Calculated properties

1. Ag2 Si1 Te3 (Cmc2₁), (010) surface plane, slab thickness = 7.6 Å: WC (remark: doubtful: it includes the strain energy of another functional's geometry) E_surf 0.18 J/m^2
2. Ba2 Ir1 Ni1 Zn6 (R-3m), (11-20) surface plane, slab thickness = 9.9 Å: r²SCAN mean NN distance 2.550 Å, film thickness (nucleus to nucleus) 8.899 Å, minimum distance between any two atoms 2.303 Å